[r²SCAN+rVV10 and r²SCAN] Se2 W1 (P6_3mc, #186): strongest infrared line = 248 cm-1, strongest infrared line's intensity = 25.4 km/mol, total infrared intensity = 28.7 km/mol, highest polar longitudinal frequency = 311 cm-1